When MgY3Ir2 (P4/mmm, No. 123) is calculated with PET-MAD-S 1.6 (machine-learned potential), the elastic constant C44 is 44.40 GPa, the Poisson's ratio (Hill average) is 0.285, the longitudinal speed of sound in a polycrystal is 3.686 km/s, the transverse speed of sound in a polycrystal is 2.022 km/s and the elastic Debye temperature is 237.3 K.
When Cd at the Pd position (Cd_Pd) (site 6 of 7) in Pd13B2 (P-1, No. 2) (1/26 substitution) is calculated with r²SCAN, the lattice constant a is 4.910 Å, the lattice constant b is 6.297 Å, the lattice constant c is 7.651 Å, the mean distance from the doped site to its nearest neighbour is 2.433 Å and the change in volume per atom is 1.080 %.
When La2Ni2O5 (P42/m) is calculated with r2SCAN+rVV10, the formation energy is -2.58 eV/atom.
We ran HSE06 on NiGaF6 (R-3, No. 148) and found that its largest spin moment on one atom is 0.927 μB.